When VMnLiF6 [No. 150] is calculated with r2SCAN+U, the me* (DOS) is 21 m0, the effective DOS Nc (T = 300 K) is 2.4e+21 cm^-3, the E(next same-spin CB) − E(lowest CB) is 0.00 eV, the separation between Ec↑ and Ec↓ is 1.27 eV, the m*_DOS,h is 23 m0 and the effective density of states for holes at room temperature is 2.8e+21 cm^-3.

When Mg3NF3 [Pm-3m] is calculated with DFT (r2SCAN), the me* (DOS) is 0.41 m0, the effective DOS Nc (T = 300 K) is 6.7e+18 cm^-3, the effective mass of holes is 2.3 m0, the m*_DOS,h is 4.2 m0, the effective density of states for holes at room temperature is 2.1e+20 cm^-3 and the VB1–VB2 splitting is 0.00 eV.

When TaTmEu2O6 [No. 12] is calculated with DFT (r2SCAN), the me* (DOS) is 0.39 m0, the effective DOS Nc (T = 300 K) is 6.1e+18 cm^-3, the E(next same-spin CB) − E(lowest CB) is 0.29 eV, the separation between Ec↑ and Ec↓ is 0.23 eV, the m*_DOS,h is 38 m0 and the effective density of states for holes at room temperature is 5.8e+21 cm^-3.

When NiCa2TeO6 [No. 14] is calculated with r2SCAN+U, the me* (DOS) is 0.55 m0, the effective DOS Nc (T = 300 K) is 1e+19 cm^-3, the E(next same-spin CB) − E(lowest CB) is 0.10 eV, the effective mass of holes is 2.6 m0, the m*_DOS,h is 3.7 m0 and the effective density of states for holes at room temperature is 1.8e+20 cm^-3.

When C10H12MnN2O6 [No. 15] is calculated with r2SCAN+rVV10, the me* (DOS) is 3.1 m0, the effective DOS Nc (T = 300 K) is 1.4e+20 cm^-3, the E(next same-spin CB) − E(lowest CB) is 0.33 eV, the m*_DOS,h is 25 m0, the effective density of states for holes at room temperature is 3.2e+21 cm^-3 and the valence-band separation Ev1 − Ev2 within the VBM spin channel is 0.13 eV.

We ran r2SCAN+U on Sr2FeB2O6 [No. 12] and found that its me* (DOS) is 2.0 m0, its effective DOS Nc (T = 300 K) is 7.3e+19 cm^-3, its E(next same-spin CB) − E(lowest CB) is 0.17 eV, its effective mass of holes is 11 m0, its m*_DOS,h is 11 m0 and its effective density of states for holes at room temperature is 8.6e+20 cm^-3.

When FeCdF5 [No. 15] is calculated with r2SCAN+U, the me* (DOS) is 34 m0, the effective DOS Nc (T = 300 K) is 5e+21 cm^-3, the E(next same-spin CB) − E(lowest CB) is 0.00 eV, the effective mass of holes is 1.8 m0, the m*_DOS,h is 4.1 m0 and the effective density of states for holes at room temperature is 2.1e+20 cm^-3.

When Cs2HgF4 [I4/mmm] is calculated with DFT (r2SCAN), the me* (DOS) is 0.63 m0, the effective DOS Nc (T = 300 K) is 1.3e+19 cm^-3, the energy difference between the first and second conduction bands is 3.68 eV, the effective mass of holes is 1.1 m0, the m*_DOS,h is 2.7 m0 and the effective density of states for holes at room temperature is 1.1e+20 cm^-3.

We ran r2SCAN+rVV10 on CdHgGeSe4 [No. 82] and found that its me* (DOS) is 0.12 m0, its effective DOS Nc (T = 300 K) is 1e+18 cm^-3, its energy difference between the first and second conduction bands is 1.92 eV, its effective mass of holes is 0.69 m0, its m*_DOS,h is 1.7 m0 and its effective density of states for holes at room temperature is 5.6e+19 cm^-3.

We ran r2SCAN+U+rVV10 on WCs2Br6 [No. 225] and found that its me* (DOS) is 4.5 m0, its effective DOS Nc (T = 300 K) is 2.4e+20 cm^-3, its E(next same-spin CB) − E(lowest CB) is 0.99 eV, its effective mass of holes is 4.5 m0, its m*_DOS,h is 4.5 m0 and its effective density of states for holes at room temperature is 2.4e+20 cm^-3.

We ran r2SCAN+U on Mn3Y2Sb3O14 [No. 12] and found that its me* (DOS) is 5.2 m0, its effective DOS Nc (T = 300 K) is 3e+20 cm^-3, its E(next same-spin CB) − E(lowest CB) is 1.35 eV, its separation between Ec↑ and Ec↓ is 0.46 eV, its effective mass of holes is 3.8 m0 and its m*_DOS,h is 2.4 m0.

We ran DFT (r2SCAN) on Np2TlK3O9 [No. 164] and found that its me* (DOS) is 1.6 m0, its effective DOS Nc (T = 300 K) is 5.2e+19 cm^-3, its E(next same-spin CB) − E(lowest CB) is 0.29 eV, its m*_DOS,h is 43 m0, its effective density of states for holes at room temperature is 7.1e+21 cm^-3 and its valence-band separation Ev1 − Ev2 within the VBM spin channel is 0.27 eV.

We ran DFT (r2SCAN) on CuYCaS3 [No. 62] and found that its me* (DOS) is 1.5 m0, its effective DOS Nc (T = 300 K) is 4.4e+19 cm^-3, its energy difference between the first and second conduction bands is 0.14 eV, its effective mass of holes is 1.2 m0, its m*_DOS,h is 1.1 m0 and its effective density of states for holes at room temperature is 3e+19 cm^-3.

When KS2 [No. 122] is calculated with r2SCAN+rVV10, the me* (DOS) is 6.8 m0, the effective DOS Nc (T = 300 K) is 4.5e+20 cm^-3, the energy difference between the first and second conduction bands is 0.17 eV, the effective mass of holes is 7.5 m0, the m*_DOS,h is 13 m0 and the effective density of states for holes at room temperature is 1.1e+21 cm^-3.

When InGa2UCl8 [P2/m] is calculated with r2SCAN+rVV10, the me* (DOS) is 18 m0, the effective DOS Nc (T = 300 K) is 1.9e+21 cm^-3, the E(next same-spin CB) − E(lowest CB) is 0.06 eV, the effective mass of holes is 4.7 m0, the effective hole mass in the layer plane is 4.8 m0 and the m*_DOS,h is 3.8 m0.

When RhBa6P2I3 [No. 12] is calculated with r2SCAN+rVV10, the me* (DOS) is 1.8 m0, the effective DOS Nc (T = 300 K) is 6.2e+19 cm^-3, the energy difference between the first and second conduction bands is 0.24 eV, the effective mass of holes is 6.4 m0, the m*_DOS,h is 8.9 m0 and the effective density of states for holes at room temperature is 6.7e+20 cm^-3.